DFT results

GaAs, O substituting for As paired with Si substituting for As (O(As)–Si(As)), q = -1, S = 1/2, approximately C1 symmetry; DFT-HSE06 (remark: this charge is never the stable one); total net spin on arsenic atoms: 0.30 electrons; total net spin on gallium atoms: 0.61 electrons; total net spin on oxygen atoms: 0.08 electrons; total net spin on silicon atoms: 0.01 electrons